Calculated properties

the aqueous cleavage of the Si-O bond of Si(CH3)3-OSiH3 (a cluster model of a low-k organosilicate) by water (helped by H3PO4), 3 further explicit waters, etchant at 1 mol/L, direct path with no adduct by r2SCAN-D4/SMD//B3LYP-D4 (remark: this method missed its lab check) -> relative Gibbs energy of the pre-reactive complex (25 °C, separated reactants as zero) 17.0 kJ/mol, free energy of activation (ΔG‡) measured from the separate reactants for replacing one Si-O bond by a new Si-O bond with 2 hydrogen transfers at 25 °C 101.8 kJ/mol, G(product complex) − G(separated reactants) at 25 °C 25.9 kJ/mol
amorphous In-Ga-Zn-O (In:Ga:Zn = 1:1:2), O atom (bonded to 2 In and 2 Zn at 1.96 to 2.30 Å), quenched structure 1, no defects by HSE06 on r2SCAN geometries (remark: such values missed their lab check; a learned potential made the glass) -> ¹⁷O C_Q -1.95 MHz
Mo native oxide, modeled as a-MoO3 with 4.1 OH/nm², reaction aniline → NHPh* + H* (by N-H scission), lateral cell area: 1.46 nm² by HSE06-D3(BJ)//r2SCAN+rVV10 (remark: r2SCAN+rVV10 missed its lab check on barriers; a spin crossing wasn't calculated; an electron probably moves on adsorption; its electronic state is in doubt; one patch of a glass that a learned potential made; the adsorbed molecule is an ion; the path was followed in a higher electronic state) -> E_TS − E_IS, with the adsorbed state as initial state (IS) 1.68 eV
interstitial H near the interface of pseudomorphic Al0.25Ga0.75N on GaN(0001), 5.0 Å into the Al0.25Ga0.75N from interface 1, the Ga face, (0001), of GaN against Al0.25Ga0.75N, bonded to 1 Ga + 1 N at charge +1, bonded to 1 Al + 2 Ga at charge -1 by HISS (remark: one site in one model; the same calculation in HSE06 missed its lab check) -> energy of the +1/-1 transition level relative to the valence-band edge of GaN 3.30 eV
the reaction CH3I* → CH3* + I* on Si-terminated MnP-type RhSi(011) (axes b < a < c) by rev-vdW-DF2 (remark: this method missed its lab check) -> activation energy (E_a) relative to the adsorbed reactant state 0.56 eV, TS energy vs. gas-phase reactant -0.12 eV
intermediate complex in the ligand exchange NbI5 + BH3 → NbHI4 + BH2I in the gas phase, singlet spin state, old bonds retained alongside the new by ωB97X-D3(BJ) -> boron–iodine distance for the bond that the reaction forms 2.28 angstrom, MBO(B–I) for the bond formed during the reaction 0.71
NH/TiN(100), N/Ti-terminated surface, simulation cell of 1.07 nm² in the surface plane by RPBE//rev-vdW-DF2 (remark: not checked against measurements; lies above a mixture of thinner and denser layers in rev-vdW-DF2) -> E_f per adsorbate at 5.6 nm⁻² (average, referenced to NH3(g) and H2(g)) 1.08 eV
the gas-phase ligand exchange IrF6 + Al(CH3)3 → Ir(CH3)F5 + Al(CH3)2F by ωB97X-D3(BJ) -> Ir–F interatomic distance for the bond that reacts in the first reactant 1.83 angstrom, Mayer bond order of the reacting Ir-F bond in the first reactant 0.96, Ir partial charge in the first reactant (Hirshfeld scheme) 0.87 e, R_Al–C (reacting bond in reactant 2) 1.96 angstrom, Mayer bond order of the reacting Al-C bond in the second reactant 1.05, Hirshfeld atomic charge q(Al) in the second reactant 0.59 e
β-silicon carbide, nitrogen in an interstitial position, most stable geometry for each charge state by DD-r2SCAN (remark: not checked against measurements) -> relaxation volume at charge +2, Fermi level at the top of the valence band 10.1 Å³, defect relaxation volume in charge state +2 at E_F = E_CBM 9.5 Å³, (dE_f/dε_∥)_min over orientations, (001) biaxial strain, tension positive, q = +2, E_F = E_VBM -260 meV/%, max. slope of formation energy vs. (001) biaxial tensile strain across orientational variants of the defect, q = +2, E_F = VBM -78 meV/%, strain derivative of the defect formation energy for uniaxial stress along [110] (tensile strain positive), charge state +2, E_F at the VBM, minimum over defect orientations -138 meV/%, upper limit over orientations of the formation energy vs. tensile strain slope, uniaxial stress along [110], charge +2, Fermi energy at the valence band edge -32 meV/%
CoSi2 (cobalt disilicide) [Fm-3m, No. 225], interstitial silicon, lowest-energy non-dumbbell interstitial found, in an open site by PBEsol + dilute-defect thermodynamics (remark: not checked against measurements) -> apparent defect formation energy at 300 °C, stoichiometric composition 2.18 eV, apparent defect formation energy at 300 °C, 0.2 at.% excess Co 2.47 eV, apparent defect formation energy at 300 °C, 0.2 at.% excess Si 2.00 eV
melt-quenched amorphous InGaZnO4 (quench rate 3 K/ps), O atom (bonded to 3 In and 1 Ga; to 2 In and 1 Ga without the defect; 2.46 Å from the defect) at an O vacancy holding one H (charge -1; as H on metal; the missing O was bonded to 2 In and 1 Ga; nearest metals Ga at 1.5 Å, In at 1.8 Å, In at 2.3 Å, Zn at 3.1 Å and Zn at 3.2 Å) by r2SCAN (remark: such values missed their lab check; a learned potential made the glass; it may ionize in a larger cell; metals trap two of the electrons, and in HSE06 such forms are almost never as stable as charge +1) -> ¹⁷O C_Q 3.71 MHz, electric-field-gradient (EFG) asymmetry η 0.83
interstitial H at the coincidence interface of Si-terminated CoSi2(111) with N-terminated wurtzite AlN(000-1), interfacial solute density of one atom per 1.10 nm², 9:13 surface cells in coincidence at 13.9°, AlN side strained by 0.7% and 0.7% by r2SCAN (remark: this method missed its lab check; an idealized interface, with no sites tried inside the AlN; the conductor would break within itself first; includes a transfer of charge that parted faces wouldn't have) -> Rice-Wang change in work of separation per solute atom, solute on the AlN fracture surface (negative if embrittling) -2.14 eV, change in Griffith work of interfacial separation due to the solute, per unit area, solute on the AlN free surface after cleavage -0.31 J/m^2